Calculated properties

AlLaSc2 [P4/mmm]
functional: DFT (r2SCAN)
magnetic moment: 0.00 μB per atom

Co3Ir [P63/mmc]
functional: DFT (r2SCAN)
magnetic moment: 1.62 μB per atom

Cu2O6Se2Tl [P-1]
functional: DFT (r2SCAN)
magnetic moment: 0.09 μB per atom